First-principles data

Formula	Case	Method	Remark	Result
H₂Se on the bare molybdenum (110) surface	coverage 0.89 per nm², intact	vdW-DF2	the same calculation in r2SCAN+rVV10 missed its lab check; at best metastable, as a reacted form is lower in r2SCAN+rVV10	adsorbate binding energy E_b (more negative = stronger binding) -0.52 eV
clean 2×1-reconstructed Si(001) surface	band of the wag of H bonded to two Si (mixed with the rock of SiH2 bonded to Ge and Si; wag of SiH2 bonded to Si; one mode per cell) at the reacting site after the step Si2H6(g) → Si2H5* + H* (at the two atoms of one dimer (bare Si and bare Ge)), 2.4 nm² cell	rev-vdW-DF2	the product may have lower forms	harmonic vibrational wavenumber ν̃ 462 cm^-1